Calculated properties

| compound | system | method | remark | result |
|---|---|---|---|---|
| low-density a-InGaZnO4 (ρ = 4.75 g/cm³) | O atom (neighbours Ga at 2.01 Å (which has 4 O), Zn at 2.05 Å (4 O), Zn at 2.06 Å (4 O), In at 2.23 Å (6 O); 2.28 Å from the defect) at an O vacancy (charge +2; the missing O was bonded to 2 Ga and 2 Zn; nearest metals Ga at 1.7 Å, Zn at 2.1 Å, Ga at 2.5 Å, Zn at 2.7 Å and Ga at 3.1 Å), smeared by 1 eV, energy axis anchored to the peak position measured for ZnO | LAK with a full core hole on r2SCAN geometries | such values missed their lab check; a learned potential made the glass; includes a lasting rearrangement of the glass | rising-edge energy at 0.25 Mb in the O K-edge absorption spectrum 531.77 eV; absorption-weighted mean photon energy ⟨E⟩ at the O K edge from 528 to 548 eV 538.03 eV; O K-edge XANES peak energy (peak 1 of 3) 533.0 eV; energy of the 2nd of 3 maxima in the oxygen K-edge X-ray absorption spectrum 535.9 eV; position of the 3rd of 3 oxygen K-edge X-ray absorption peaks 542.8 eV |
| bare W(110) surface | band of the C-C stretch of CH2 bonded to C and Ru (mixed with the C-C stretch of CH3 bonded to C; one mode per cell) at the reacting site after the step Ru(dmbd)(CO)3 → Ru(dmbd)(CO)2* + CO* (dmbd = 2,3-dimethylbutadiene), simulation cell of 1.1 nm² | r2SCAN+rVV10 | the product may have lower forms | average length of the stretching bonds 1.423 Å; bond-projected interatomic force constant in Cartesian coordinates 29.0 eV/Å²; relative weight of the specified vibration in the band 48 % |